Computed values

Formula	System	Method	Remark	Result
amorphous SiO2 with 4.1 OH/nm²	inhibitor layer of methanesulfonic acid (bound by MeSO3H + OH* → CH3SO3* + H2O), 1.45 nm² of surface per supercell	HSE06-D3(BJ)//r2SCAN+rVV10	r2SCAN+rVV10 missed its lab check on layers' densities and losses; one patch of a glass that a learned potential made; the slab has a lower form	reaction energy per newly adsorbed molecule as the surface density rises from 0 to 0.7 molecules/nm² -0.53 eV; reaction energy per newly adsorbed molecule as the surface density rises from 0.7 to 1.4 molecules/nm² -0.23 eV; reaction energy per newly adsorbed molecule as the surface density rises from 1.4 to 2.1 molecules/nm² -0.23 eV; reaction energy per newly adsorbed molecule as the surface density rises from 2.1 to 2.8 molecules/nm² -0.13 eV; reaction energy per newly adsorbed molecule as the surface density rises from 2.8 to 3.4 molecules/nm² -0.17 eV; reaction energy per newly adsorbed molecule as the surface density rises from 3.4 to 4.1 molecules/nm² 0.73 eV
clean C54-TiSi2(001) surface	inhibitor layer of acetic acid (bound by AcOH → C2H3O2* + H*), 1.57 nm² of surface per supercell	r2SCAN+rVV10	this method missed its lab check on layers' densities and losses; the slab has a lower form	reaction energy per newly adsorbed molecule as the surface density rises from 0 to 0.6 molecules/nm² -2.67 eV; reaction energy per newly adsorbed molecule as the surface density rises from 0.6 to 1.3 molecules/nm² -2.64 eV; reaction energy per newly adsorbed molecule as the surface density rises from 1.3 to 1.9 molecules/nm² -2.36 eV; reaction energy per newly adsorbed molecule as the surface density rises from 1.9 to 2.6 molecules/nm² -1.99 eV; reaction energy per newly adsorbed molecule as the surface density rises from 2.6 to 3.2 molecules/nm² -2.36 eV; reaction energy per newly adsorbed molecule as the surface density rises from 3.2 to 3.8 molecules/nm² -1.10 eV
bare (110) face of molybdenum	inhibitor layer of FC6H4NH2 (bound by FC6H4NH2 → C6H5NF* + ½ H2), 1.54 nm² of surface per supercell	optB88-vdW//r2SCAN+rVV10	r2SCAN+rVV10 missed its lab check on layers' densities and losses; the full layer is bonded otherwise than a lone molecule	reaction energy per newly adsorbed molecule as the surface density rises from 2 to 2.6 molecules/nm² -1.64 eV; reaction energy per newly adsorbed molecule as the surface density rises from 2.6 to 3.3 molecules/nm² -0.52 eV
TiO2 (anatase, (101) surface, no adsorbates)	ordered monolayer of the phosphonic acid C12H11O3P (R-PO(OH)2 → RPO3H* + H*, R = biphenyl-4-yl, H* on a surface anion)	BEEF-vdW on rev-vdW-DF2 geometries	not checked against measurements; a small difference, which magnifies errors	differential reaction energy per molecule from 2.58 to 3.45 molecules/nm² (negative = favorable) -2.5 eV
bare (0001) face of ruthenium	inhibitor layer of diethyl disulfide (bound by Et2S2 → 2 C2H5S*), 1.57 nm² of surface per supercell	rev-vdW-DF2//r2SCAN+rVV10	r2SCAN+rVV10 missed its lab check on layers' densities and losses	reaction energy per newly adsorbed molecule as the surface density rises from 0 to 0.6 molecules/nm² -4.95 eV; reaction energy per newly adsorbed molecule as the surface density rises from 0.6 to 1.3 molecules/nm² -4.66 eV; reaction energy per newly adsorbed molecule as the surface density rises from 1.3 to 1.9 molecules/nm² -4.53 eV; reaction energy per newly adsorbed molecule as the surface density rises from 1.9 to 2.5 molecules/nm² -3.72 eV; reaction energy per newly adsorbed molecule as the surface density rises from 2.5 to 3.2 molecules/nm² -1.92 eV
bare Cu(111)	ordered monolayer of the carboxylic acid C12H22O2 (R-COOH → RCOO* + ½ H2, R = undec-10-enyl)	rev-vdW-DF2	not checked against measurements; a small difference, which magnifies errors	differential reaction energy per molecule from 3.64 to 4.55 molecules/nm² (negative = favorable) -1.4 eV; differential reaction energy per molecule from 4.55 to 5.21 molecules/nm² (negative = favorable) -1.4 eV
amorphous Al2O3 with 7.2 OH per nm²	inhibitor layer of methanesulfonic acid (bound by MeSO3H + OH* → CH3SO3* + H2O), 1.11 nm² cell	optB88-vdW//r2SCAN+rVV10	r2SCAN+rVV10 missed its lab check on layers' densities and losses; one patch of a glass that a learned potential made; the slab has a lower form	reaction energy per newly adsorbed molecule as the surface density rises from 0 to 0.9 molecules/nm² -1.31 eV; reaction energy per newly adsorbed molecule as the surface density rises from 0.9 to 1.8 molecules/nm² -1.28 eV; reaction energy per newly adsorbed molecule as the surface density rises from 1.8 to 2.7 molecules/nm² -0.76 eV; reaction energy per newly adsorbed molecule as the surface density rises from 2.7 to 3.6 molecules/nm² -0.71 eV; reaction energy per newly adsorbed molecule as the surface density rises from 3.6 to 4.5 molecules/nm² 0.17 eV
bare W(110)	ordered monolayer of the carboxylic acid C3H6O2 (R-COOH → RCOO* + ½ H2, R = ethyl)	r2SCAN+rVV10 on rev-vdW-DF2 geometries	not checked against measurements; a small difference, which magnifies errors	differential reaction energy per molecule from 4.04 to 4.72 molecules/nm² (negative = favorable) -2.8 eV
pristine (100) face of TiN	ordered monolayer of the phosphonic acid C8H19O3P (R-PO(OH)2 → RPO3* + H2, R = octyl)	BEEF-vdW on rev-vdW-DF2 geometries	not checked against measurements; a small difference, which magnifies errors	differential reaction energy per molecule from 3.20 to 3.74 molecules/nm² (negative = favorable) -0.2 eV; differential reaction energy per molecule from 3.74 to 4.48 molecules/nm² (negative = favorable) -1.8 eV
bare Co(0001)	inhibitor layer of ethanol (bound by EtOH → C2H5O* + ½ H2), 1.47 nm² cell	rev-vdW-DF2//r2SCAN+rVV10	r2SCAN+rVV10 missed its lab check on layers' densities and losses	reaction energy per newly adsorbed molecule as the surface density rises from 4.1 to 4.8 molecules/nm² -0.52 eV; reaction energy per newly adsorbed molecule as the surface density rises from 4.8 to 5.4 molecules/nm² -0.49 eV; reaction energy per newly adsorbed molecule as the surface density rises from 5.4 to 6.1 molecules/nm² 0.29 eV
bare monoclinic HfO2(-111)	ordered monolayer of the thiol C11H22S (R-SH → RS* + H*, R = undec-10-enyl, H* on a surface anion)	optB88-vdW on rev-vdW-DF2 geometries	not checked against measurements; a small difference, which magnifies errors; at one density or more, protons moved, so the layer isn't quite the equation's product	differential reaction energy per molecule from 2.29 to 4.58 molecules/nm² (negative = favorable) -1.9 eV
a-Si3N4 slab terminated by NH2 (4.3 nm⁻²) and NH (4.3 nm⁻²)	inhibitor layer of methanesulfonic acid (bound by MeSO3H + NH2* → CH3SO3* + NH3), 1.16 nm² of surface per supercell	r2SCAN+rVV10	this method missed its lab check on layers' densities and losses; one patch of a glass that a learned potential made; the slab has a lower form	reaction energy per newly adsorbed molecule as the surface density rises from 0 to 0.9 molecules/nm² -1.12 eV; reaction energy per newly adsorbed molecule as the surface density rises from 0.9 to 1.7 molecules/nm² -1.02 eV; reaction energy per newly adsorbed molecule as the surface density rises from 1.7 to 2.6 molecules/nm² -0.85 eV; reaction energy per newly adsorbed molecule as the surface density rises from 2.6 to 3.4 molecules/nm² -0.85 eV; reaction energy per newly adsorbed molecule as the surface density rises from 3.4 to 4.3 molecules/nm² -0.06 eV